Computed values

Sc4AgZn3 [R-3m]; r²SCAN; E_form: -0.37 eV per atom
TiGe2O6 [C2/c]; r²SCAN; κL along a at 300 K (BTE, r2SCAN): 2.65 W/m·K; lattice thermal conductivity along the b axis at 300 K (BTE, r2SCAN): 2.73 W/m·K; c-axis phonon thermal conductivity κph at T = 300 K (Boltzmann transport equation, r²SCAN meta-GGA): 4.85 W/m·K; Λ50 at 300 K (phonon BTE, r2SCAN): 6.5 nm; κL (avg., isotopically pure, 300 K, r2SCAN-BTE): 3.38 W/m·K; relative weight of four-phonon processes in the scattering of heat-conducting phonons at 300 K (r2SCAN Boltzmann transport): 29.5 %